Calculated properties

Within r2SCAN, ThAgPO [C2/m] is found to have a volume of 18.1 A^3/atom.